Calculated properties

crystal; system; method; remark; IR intensity per cell with the field normal to the surface [km/mol]
H/Si(100)-(2×1) at 1 ML coverage (one H on each dimerized Si); "band of the rock of CH3 bonded to C (mixed with the C-C stretch of CH3 bonded to C; the higher in wavenumber of 2 such; one mode per cell) at the reacting site after the step Si-H* + Hf(NEtMe)4 → Si-NEtMe* + HfH(NEtMe)3, 1.2 nm² surface cell"; DFT (PBEsol); "not checked against measurements; the product may have lower forms"; 0.0
amorphous SiO2 surface carrying 4.1 × 10¹⁴ OH/cm²; "band of the N-C stretch of CH2 bonded to C and N (mixed with the N-C stretch of CH3 bonded to N; skeletal bend at Hf bonded to three N and O; one mode per cell) at the reacting site before the step O-H* + O-Hf(NEtMe)3* → (O)2Hf(NEtMe)2* + HNEtMe (earlier: Hf(NEtMe)4 binds at O-H and loses NEtMe as HNEtMe), 1.5 nm² surface cell"; r²SCAN+rVV10; "not checked against measurements; one small patch, and a learned potential made the glass"; 3.8